compound & space group & method & density [g/cm³] & cohesive energy [eV/atom] & states at Fermi level [per eV per atom] \\
\hline
SrRu2Sb2 & I4/mmm & r²SCAN & 7.80 & 4.40 & 0.307 \\